At the r²SCAN+rVV10, from the optical spectrum level, Ca2I2Se4Y3 [P-3m1, No. 164] shows a plasma energy of the free electrons of 3.35 eV.
According to r2SCAN meta-GGA, B2C2Y [P4/mbm, No. 127] has a contrast of the reflectance between polarisations at 633 nm of 22 points, a mean ε2 of the transitions between bands from 800 to 2500 nm of 7.3, a mean absorption of a small sphere in water from 700 to 1350 nm of 15.4 μm² per μm³ and a mean absorption of a small sphere in water from 400 to 700 nm of 23.9 μm² per μm³.
At the r2SCAN meta-GGA level, hexagonal NiSe (remark: without scattering by spins) shows a lattice thermal conductivity along a at 300 K by the Boltzmann equation in r2SCAN of 5.53 W/(m K), a lattice thermal conductivity along b at 300 K by the Boltzmann equation in r2SCAN of 5.53 W/(m K), a lattice thermal conductivity along c at 300 K by the Boltzmann equation in r2SCAN of 5.38 W/(m K), a mean lattice thermal conductivity with one isotope of each element at 300 K by the Boltzmann equation in r2SCAN of 5.66 W/(m K) and a lattice thermal conductivity in its best direction at 300 K by the Boltzmann equation in r2SCAN of 5.53 W/(m K).
According to Boltzmann equation in r²SCAN, NiPtS2 [Pmna, No. 53] (temperature: 300) has a mean lattice thermal conductivity in r2SCAN at 300 K of 36.1 W/(m K), a lattice thermal conductivity in its worst direction at 300 K by the Boltzmann equation in r2SCAN of 32.52 W/(m K), a ratio of the best direction's lattice thermal conductivity to the worst's at 300 K by the Boltzmann equation in r2SCAN of 1.24, a mean width of the phonons, as a share of their frequency, at 300 K by the Boltzmann equation in r2SCAN of 0.37 % and a share of the lattice thermal conductivity that is tunnelling between modes at 300 K by the Boltzmann equation in r2SCAN of 0.25 %.
At the r2SCAN meta-GGA level, Nb3ZnN [Cmcm] shows a volume of 14.4 Å³ per atom.
At the r2SCAN meta-GGA level, CHf4N3 [R-3m, No. 166] shows a share of sunlight that a flat surface absorbs of 50 %, a transmittance of daylight through a film 10 nm thick of 44 %, a plasmonic quality −ε1/ε2 at 532 nm of 0.00 and a reflectance at 532 nm of 38 %.
According to phonons alone in PBEsol, at 300 K, MgIr2Sn2 [Pmmn] has a mean free path of electrons at 300 K of 8.1 nm.
At the Boltzmann equation in the hybrid HSE06 level, ordered Mg0.125Zn0.875O [P3m1, No. 156] shows a ratio of the lattice thermal conductivity in HSE06 at 300 K in the best direction to that in the worst of 1.1, a lattice thermal conductivity in HSE06 at 300 K in the worst direction of 33.26 W/(m K), a mean width of the phonons, as a share of their frequency, in HSE06 at 300 K of 0.9 % and a mean lattice thermal conductivity at 300 K by the Boltzmann equation in HSE06 of 34.59 W/(m K).
At the r2SCAN meta-GGA level, Ba4Nb4O24Pb3Ti4 (10-10) [P-3m1, No. 164] shows a work function of 3.08 eV.
At the r2SCAN meta-GGA level, Si3Tc4W (101) [I4/mcm, No. 140] shows a work function of 4.84 eV.
According to r2SCAN meta-GGA, FeMn3Y2 [R-3m, No. 166] has a density of 5.70 g/cm³, an energy above competing phases of 87 meV/atom, a cohesive energy of 3.75 eV/atom and a states at Fermi level of 0.88 per eV per atom.
According to HSE06 hybrid DFT, LiInO2 [R-3m] has a formation energy of -1.75 eV per atom.
According to r2SCAN meta-GGA, Al3Ge2ReRu2 [P-4n2, No. 118] has a volume of 15.0 Å³ per atom.
According to Boltzmann equation in r²SCAN, BeN2Si [P-4m2, No. 115] (temperature: 300) has a mean lattice thermal conductivity in r2SCAN at 300 K of 271.7 W/(m K), a lattice thermal conductivity in its worst direction at 300 K by the Boltzmann equation in r2SCAN of 173.23 W/(m K), a ratio of the best direction's lattice thermal conductivity to the worst's at 300 K by the Boltzmann equation in r2SCAN of 1.85, a mean width of the phonons, as a share of their frequency, at 300 K by the Boltzmann equation in r2SCAN of 0.13 % and a share of the lattice thermal conductivity that is tunnelling between modes at 300 K by the Boltzmann equation in r2SCAN of 0.03 %.
According to r2SCAN meta-GGA, As6Ba3Fe4Li2 [Fmmm, No. 69] (wavelength: 5000, thickness: 10) has a share of sunlight that a flat surface absorbs of 60 %, a transmittance of daylight through a film 10 nm thick of 36 %, a width of the hyperbolic range of photon energy of 0.00 eV and a contrast of the reflectance between polarisations at 5000 nm of 0 points.
At the r²SCAN0 level, Hf3K2O8 [P-1, No. 2] shows a net magnetic moment of 0.00 μB per atom.